{"compound": "bare amorphous Al2O3", "system": "surface Al atom (bonded to 3 O, and to S of the adsorbate; 0.2 Å below the adsorbate-free surface's top heavy atom) beside intact adsorbed H2S, coverage 0.90 per nm²", "method": "r2SCAN on r2SCAN+rVV10 geometries", "remark": "one small patch, and a learned potential made the glass; at best metastable, as a reacted form is lower", "Bader effective charge of aluminum in the ground state [e]": 2.45, "Q_Bader of Al (final state, incl. core-hole charge) [e]": 2.81}
{"compound": "AlN(10-10), with one NH2 on each top Al and one H on each top N", "system": "Al atom (in AlClH2N; bonded to N and Cl, and to 2 N of the surface) of the adsorbed product of the step N-AlMeCl* + NH3 → N-AlCl(NH2)* + CH4 (earlier: AlMe2Cl monomer binds at N-H and loses Me as CH4), coverage 1.08 per nm²", "method": "r2SCAN on r2SCAN+rVV10 geometries", "remark": "the product may have lower forms", "Bader effective charge of aluminum in the ground state [e]": 2.41, "Q_Bader of Al (final state, incl. core-hole charge) [e]": 2.69, "screening electrons gained by the adsorbate with the core hole (Bader count, which overstates charge transfer)": 0.41}